DFT results

Compound; Space group; Method; Calculated smallest direct gap [eV]
Pb2TiSiO6; P4/mmm; HSE06; 1.974